DFT results

Calculations on three-coordinated Si defect (2 × Si, 1 × O neighbors) near the interface of Si(001) with SiO2 (1.2 Å into the Si from interface 1, total charge 0, reaction: Si-H + H2O → Si-OH + H2) with r2SCAN (remark: one path at one site in one model; not checked against measurements) yield a forward barrier of 1.31 eV.